r2SCAN gives AlRu$_3$Ti$_2$ (P4/mmm, #123) a L* value of 79, a CIELAB a* of -1, a colour coordinate b* of -3 and a metric chroma C*$_{ab}$ of 3. r2SCAN predicts that KPd$_4$Sr (F$\bar{4}$3m, #216) has a L* value of 78, a CIELAB a* of -1, a colour coordinate b* of 0.00 and a metric chroma C*$_{ab}$ of 1.